First-principles data

We ran r2SCAN-D4//ωB97X-D3(BJ) on the gas-phase dissociative ionization e⁻ + Et2O → CH3CH2OCH2CH2 + H⁺ + 2 e⁻ (parent molecule: diethyl ether) and found that its thermochemical threshold at 0 K is 17.70 eV.
When the gas-phase ion-pair formation e⁻ + AlEt2Cl → AlEtCl⁻ + C2H5⁺ + e⁻ is calculated with ωB97M-V//ωB97X-D3(BJ) (remark: not checked against measurements), the thermochemical threshold at 0 K is 9.72 eV.
We ran B2GP-PLYP-D3(BJ)//ωB97X-D3(BJ) on the loss of F⁻ from SnF2(NH2)2 on gas-phase electron attachment to leave neutral SnF(NH2)2 (remark: not checked against measurements) and found that its thermochemical threshold at 0 K is 1.48 eV.
We ran r2SCAN-D4//ωB97X-D3(BJ) on the Mo(CO)⁻ + Cl dissociation channel of electron attachment to an isolated MoCl(CO) molecule (remark: not checked against measurements; a ground state's spin is unsure) and found that its thermochemical threshold at 0 K is 4.04 eV.
When the gas-phase dissociative ionization e⁻ + Hf(OiPr)2 → Hf(OiPr) + OiPr⁺ (rearranged) + 2 e⁻ is calculated with B2GP-PLYP-D3(BJ)//ωB97X-D3(BJ) (remark: not checked against measurements), the thermochemical threshold at 0 K is 11.00 eV.
We ran r2SCAN-D4//ωB97X-D3(BJ) on the gas-phase dissociative ionization e⁻ + Ga(MeCp)Me2 → GaMe2⁺ + MeCp + 2 e⁻ (remark: not checked against measurements) and found that its thermochemical threshold at 0 K is 8.76 eV.
When the electron-induced heterolytic dissociation MoBr2(CO)4 → MoBr2(CO)3⁻ + CO⁺ in the gas phase is calculated with r2SCAN-D4//ωB97X-D3(BJ) (remark: not checked against measurements), the thermochemical threshold at 0 K is 11.55 eV.
We ran CCSD(T)//ωB97X-D3(BJ) on the gas-phase dissociative ionization e⁻ + SiMe3(NC4H8) → SiMe2(NC4H8)⁺ + CH3 + 2 e⁻ (ligand: pyrrolidino) (remark: not checked against measurements) and found that its thermochemical threshold at 0 K is 9.17 eV.
When the gas-phase dissociative ionization e⁻ + AlHF → AlF + H⁺ + 2 e⁻ is calculated with PBE0-D3(BJ)//ωB97X-D3(BJ) (remark: not checked against measurements), the thermochemical threshold at 0 K is 15.08 eV.
We ran ωB97M-V//ωB97X-D3(BJ) on O⁻ formation from gaseous SbO(OH)2 by electron-induced ion-pair dissociation, leaving Sb(OH)2⁺ (remark: not checked against measurements) and found that its thermochemical threshold at 0 K is 9.18 eV.
When the gas-phase dissociative electron attachment e⁻ + Hf(vinyl)Cl3 → Hf(vinyl)Cl2 + Cl⁻ is calculated with B2GP-PLYP-D3(BJ)//ωB97X-D3(BJ) (remark: not checked against measurements), the thermochemical threshold at 0 K is 1.80 eV.
When the gas-phase dissociative ionization e⁻ + NbF4(NCO) → NbF4⁺ + NCO + 2 e⁻ is calculated with r2SCAN-D4//ωB97X-D3(BJ) (remark: not checked against measurements), the thermochemical threshold at 0 K is 11.97 eV.